Calculated properties

MEAM (force field) predicts that D022 VPt3 (I4/mmm) (+3% biaxial strain in the (100) plane) has an E_strain of 28.52 meV/atom and a ⟨σ_∥⟩ (tension positive) of 11.61 GPa.
DFT-r2SCAN gives wurtzite magnesium selenide ((10-10) plane strained biaxially by +2.4%, remaining dimensions unchanged) an E_strain of 9.976 meV/atom and a ⟨σ_∥⟩ (tension positive) of 2.465 GPa.
GFN1-xTB (tight binding) gives Al4AsP2Sb (Amm2) ((001) plane strained biaxially by +1.5%, remaining dimensions unchanged) an E_strain of 4.644 meV/atom and a ⟨σ_∥⟩ (tension positive) of 2.157 GPa.
DFT-r2SCAN predicts that monteponite (cadmium monoxide) (-1.5% (110) biaxial strain) has an E_strain of 3.981 meV/atom and a ⟨σ_∥⟩ (tension positive) of -3.287 GPa.
PET-MAD-S 1.6+D3(BJ) (machine-learned potential) predicts that GePbS6Se2Zr2 (Cm) (+1% (100) biaxial strain) has an E_strain of 1.173 meV/atom and a ⟨σ_∥⟩ (tension positive) of 0.759 GPa.
WC gives Na2S2Se2SiZn (Fmm2) (+2.4% (010) biaxial strain) an E_strain of 7.544 meV/atom and a ⟨σ_∥⟩ (tension positive) of 2.053 GPa.
DFT-PBEsol gives Al6N5P (P31m) (+2.4% biaxial strain in the (0001) plane) an E_strain of 14.85 meV/atom and a ⟨σ_∥⟩ (tension positive) of 8.245 GPa.
PET-OMAD-S (machine-learned potential) predicts that As3In6NP2 (P3m1) (+1% (0001) biaxial strain) has an E_strain of 1.892 meV/atom and a ⟨σ_∥⟩ (tension positive) of 1.195 GPa.